Simulation summary

Crystal  Symmetry  System  Method  Result
Ag2HgSiS3Te  Cm  (010) surface, 4.0 Å film  PBEsol  E_vac − E_CBM 4.10 eV
Ni₃Sr₂  Cmce, No. 64  -  r2SCAN  atomic volume 20.0 Å³ per atom
Mo₅W₂  I4/mmm, No. 139  neutral W antisite on the Mo site (W_Mo) (next to 8 W), 35-atom simulation cell  r2SCAN  average DOS within approximately ±0.4 eV of the Fermi level 0.540 states/eV per atom
Cu2InFeSe4  I-42m  (100) surface, 14.1 Å film  r2SCAN  average DOS within approximately ±0.2 eV of the Fermi level 0.266 states/eV per atom; spin polarization near the Fermi level 77.65 %; largest local spin magnetic moment μ_spin 3.626 Bohr magnetons
AlSSe₃Ta  C2/m, No. 12  -  HSE06+D3(BJ)  average DOS within approximately ±0.4 eV of the Fermi level 0.092 states/eV per atom
BiC₂GeTi₄  P-6m2, No. 187  (11-20) face, d_slab = 6.3 Å  PBEsol  γ_surf 2.00 J m-2
BeS₃Zn₂  Imm2, No. 44  -  PET-OMAD-S+D3(BJ) (machine-learned potential)  lowest Γ-point phonon frequency excluding acoustic modes (imaginary reported as negative) 89.88 1/cm
IrLa₆Te₂  P31m, No. 157  neutral La self-interstitial (Laᵢ), 27-atom cell, μ_i = μ_i(pure element)  r2SCAN  ΔE_f 2.20 eV